Calculated properties

Ba3Fe2O6 (P21/c)
functional: r2SCAN+U
net magnetic moment: 0.0 μB/atom

CdI2-type MgI2 (P-3m1)
functional: HSE06+D3
net magnetic moment: 0.0 μB/atom

Al$_2$GeO$_5$ (I4$_1$/amd, #141)
functional: r2SCAN
net magnetic moment: 0.0 μB/atom

Li2Cd5O5 (Amm2)
functional: r2SCAN
net magnetic moment: 0.0 μB/atom